## Ag2CuAl4 (Imm2)
r2SCAN results
density of states N(E) averaged over approximately E_F ± 0.4 eV: 0.317 states/eV per atom

## orthorhombic Al3Pd5 (Pbam), Au dopant on a Pd site (next to 5 Al and 7 Pd), 1-in-20 replacement
rMS-RPBEl results
density of states N(E) averaged over approximately E_F ± 0.4 eV: 0.340 states/eV per atom

## trigonal Hf2ScBa3O9 (P-3m1)
r2SCAN+SOC results
density of states N(E) averaged over approximately E_F ± 0.4 eV: 0.618 states/eV per atom

## Ni3In7 (Im-3m)
BEEF-vdW results
density of states N(E) averaged over approximately E_F ± 0.4 eV: 0.293 states/eV per atom